## ordered Ta₂W₀.₅Mo₂.₅ [P4/mmm, No. 123]
MACE-MPA-0 (machine-learned potential) results
shear modulus (VRH average): 94.15 GPa
Hill-averaged Young's modulus: 254.9 GPa
c11: 501.3 GPa
c12: 184.2 GPa
c13: 185.1 GPa
c33: 500.3 GPa

## La₄Ag₃Au [Pm, No. 6]
SevenNet-l3i5 (machine-learned potential) results
shear modulus (VRH average): 9.16 GPa
Hill-averaged Young's modulus: 25.95 GPa
largest normal-mode wavenumber at the simulation cell's Brillouin-zone center: 107.7 cm^-1
ΔH_mix relative to LaAu (Pnma) and LaAg (Pnma): 3.260 meV/atom
νH: 0.416
longitudinal sound speed in the polycrystalline material: 2.879 km s⁻¹

## Ba₂AgAuPb₁₂ [I4/mmm, No. 139]
PET-OMAD-S (machine-learned potential) results
shear modulus (VRH average): 6.78 GPa
Hill-averaged Young's modulus: 19.10 GPa
largest normal-mode wavenumber at the simulation cell's Brillouin-zone center: 102.3 cm^-1
ΔH_mix relative to BaAgPb₆ (P4/mmm) and BaAuPb₆ (P4/mmm): 0.116 meV/atom
νH: 0.409
longitudinal sound speed in the polycrystalline material: 2.117 km s⁻¹

## Hf₅In₂ [C2/m, No. 12]
MACE-MPA-0 (machine-learned potential) results
shear modulus (VRH average): 37.84 GPa
Hill-averaged Young's modulus: 100.1 GPa
νH: 0.323
longitudinal sound speed in the polycrystalline material: 3.469 km s⁻¹
aggregate shear-wave velocity VS: 1.775 km s⁻¹
ΘD (elastic): 210.8 K

## Cu4Sn3Pb5 [P-43m]
PBEsol results
shear modulus (VRH average): 13.80 GPa
Hill-averaged Young's modulus: 38.56 GPa
largest normal-mode wavenumber at the simulation cell's Brillouin-zone center: 137.6 cm^-1
νH: 0.397
longitudinal sound speed in the polycrystalline material: 2.893 km s⁻¹
aggregate shear-wave velocity VS: 1.194 km s⁻¹

## Al₅Ga₃Ge₄O₂₀ [P1, No. 1]
MACE-MPA-0 (machine-learned potential) results
shear modulus (VRH average): 66.51 GPa
Hill-averaged Young's modulus: 168.4 GPa
largest normal-mode wavenumber at the simulation cell's Brillouin-zone center: 900.7 cm^-1
ΔH_mix relative to Ga₂GeO₅ (Pnnm) and Al₂GeO₅ (Pnnm): 2.081 meV/atom
νH: 0.266
longitudinal sound speed in the polycrystalline material: 7.153 km s⁻¹

## Cs₃H₂F [Immm, No. 71]
r²SCAN results
shear modulus (VRH average): 7.93 GPa
Hill-averaged Young's modulus: 19.90 GPa
νH: 0.255
longitudinal sound speed in the polycrystalline material: 2.504 km s⁻¹
aggregate shear-wave velocity VS: 1.435 km s⁻¹
ΘD (elastic): 152.5 K

## TiSi₄C₅ [Cm, No. 8]
PBEsol results
shear modulus (VRH average): 117.5 GPa
Hill-averaged Young's modulus: 296.6 GPa
νH: 0.262

## Sc₈As₄S₃ [C2/m, No. 12]
MACE-MPA-0 (machine-learned potential) results
shear modulus (VRH average): 53.22 GPa
Hill-averaged Young's modulus: 130.4 GPa
νH: 0.225

## LaAg₂Sn [P6₃/mmc, No. 194]
MACE-MPA-0 (machine-learned potential) results
shear modulus (VRH average): 25.07 GPa
Hill-averaged Young's modulus: 67.20 GPa
c11: 103.2 GPa
c12: 68.14 GPa
c13: 44.73 GPa
c33: 109.9 GPa

## Au₂Zn₂In [P4/mbm, No. 127]
PET-OMat-S (machine-learned potential) results
shear modulus (VRH average): 16.68 GPa
Hill-averaged Young's modulus: 46.83 GPa
c11: 90.44 GPa
c12: 76.48 GPa
c13: 68.81 GPa
c33: 124.7 GPa

## FrRb₂Br₃ [P-3m1, No. 164]
PET-MAD-S 1.6 (machine-learned potential) results
shear modulus (VRH average): 4.89 GPa
Hill-averaged Young's modulus: 12.76 GPa
c11: 16.91 GPa
c12: 5.41 GPa
c13: 9.42 GPa
c33: 15.49 GPa

## Pd4Fe3Pt5Co4Ni4 [I4mm]
PET-OMat-S (machine-learned potential) results
shear modulus (VRH average): 70.92 GPa
Hill-averaged Young's modulus: 188.3 GPa
largest normal-mode wavenumber at the simulation cell's Brillouin-zone center: 232.8 cm^-1
ΔH_mix relative to PdFe₂CoNi (P4mm) and PdPt₂CoNi (P4mm): -12.04 meV/atom
νH: 0.328
longitudinal sound speed in the polycrystalline material: 4.640 km s⁻¹

## La₃ScO₆ [R3, No. 146]
MACE-MPA-0 (machine-learned potential) results
shear modulus (VRH average): 45.75 GPa
Hill-averaged Young's modulus: 120.9 GPa
largest normal-mode wavenumber at the simulation cell's Brillouin-zone center: 548.4 cm^-1
ΔH_mix relative to La₂O₃ (R-3c) and Sc₂O₃ (R-3c): 26.21 meV/atom
νH: 0.321
longitudinal sound speed in the polycrystalline material: 5.478 km s⁻¹

## Zr₈Ir₅RhCo₂ [Cm, No. 8]
SevenNet-l3i5 (machine-learned potential) results
shear modulus (VRH average): 26.07 GPa
Hill-averaged Young's modulus: 73.86 GPa
largest normal-mode wavenumber at the simulation cell's Brillouin-zone center: 209.1 cm^-1
ΔH_mix relative to Zr₄Rh₃Co (Pm) and Zr₄Ir₃Co (Pm): -7.730 meV/atom
νH: 0.417
longitudinal sound speed in the polycrystalline material: 4.085 km s⁻¹

## CaAg₂Sn [Pmmn, No. 59]
PET-OMat-S (machine-learned potential) results
remark: doubtful: it relaxed to a cell whose proportions differ from the given one's by over 8%
shear modulus (VRH average): 18.46 GPa
Hill-averaged Young's modulus: 48.62 GPa
νH: 0.317
longitudinal sound speed in the polycrystalline material: 3.208 km s⁻¹
aggregate shear-wave velocity VS: 1.660 km s⁻¹
ΘD (elastic): 194.0 K

## LaY₅Sn₃N₂ [Imm2, No. 44]
SevenNet-0 (machine-learned potential) results
shear modulus (VRH average): 18.71 GPa
Hill-averaged Young's modulus: 51.23 GPa
largest normal-mode wavenumber at the simulation cell's Brillouin-zone center: 460.0 cm^-1
ΔH_mix relative to La₆Sn₃N₂ (I4/mmm) and Y₆Sn₃N₂ (I4/mmm): 16.37 meV/atom
νH: 0.369
longitudinal sound speed in the polycrystalline material: 3.995 km s⁻¹

## Ir₄As₄TeSe₃ [R3, No. 146]
MACE-MPA-0 (machine-learned potential) results
shear modulus (VRH average): 89.76 GPa
Hill-averaged Young's modulus: 226.3 GPa
largest normal-mode wavenumber at the simulation cell's Brillouin-zone center: 256.4 cm^-1
ΔH_mix relative to IrAsTe (P213) and IrAsSe (P213): 14.10 meV/atom
νH: 0.261
longitudinal sound speed in the polycrystalline material: 5.107 km s⁻¹

## Cd₂ZnS₂Se [Cmc2₁, No. 36]
Stillinger-Weber (force field) results
shear modulus (VRH average): 37.62 GPa
Hill-averaged Young's modulus: 94.78 GPa
νH: 0.260
longitudinal sound speed in the polycrystalline material: 4.825 km s⁻¹
aggregate shear-wave velocity VS: 2.749 km s⁻¹
ΘD (elastic): 315.0 K

## Rb₂Co₂NiS₄ [Fmmm, No. 69]
PBEsol results
shear modulus (VRH average): 10.30 GPa
Hill-averaged Young's modulus: 27.37 GPa
maximum site-projected spin moment: 0.898 μ_B
νH: 0.329
longitudinal sound speed in the polycrystalline material: 3.136 km s⁻¹
aggregate shear-wave velocity VS: 1.584 km s⁻¹

## Ga₅PAs₃Sb [R3m, No. 160]
PET-OMat-S (machine-learned potential) results
shear modulus (VRH average): 36.05 GPa
Hill-averaged Young's modulus: 89.45 GPa
c11: 109.4 GPa
c12: 33.50 GPa
c13: 27.78 GPa
c33: 120.5 GPa

## MgCu₂SiS₂TeSe [Cm, No. 8]
PBEsol results
shear modulus (VRH average): 24.75 GPa
Hill-averaged Young's modulus: 66.32 GPa
largest normal-mode wavenumber at the simulation cell's Brillouin-zone center: 446.6 cm^-1
ΔH_mix relative to MgCu₂SiS₂Se₂ (Fmm2) and MgCu₂SiS₂Te₂ (Fmm2): 3.244 meV/atom
νH: 0.340
longitudinal sound speed in the polycrystalline material: 4.781 km s⁻¹

## Cd3Zn2Te5 [Cm]
bond-order (force field) results
shear modulus (VRH average): 19.47 GPa
Hill-averaged Young's modulus: 50.82 GPa
νH: 0.305
longitudinal sound speed in the polycrystalline material: 3.433 km s⁻¹
aggregate shear-wave velocity VS: 1.819 km s⁻¹
ΘD (elastic): 192.3 K

## ScTlGeCl₆ [P312, No. 149]
PET-OMat-S (machine-learned potential) results
shear modulus (VRH average): 5.51 GPa
Hill-averaged Young's modulus: 14.86 GPa
c11: 32.38 GPa
c12: 20.96 GPa
c13: 11.17 GPa
c33: 14.55 GPa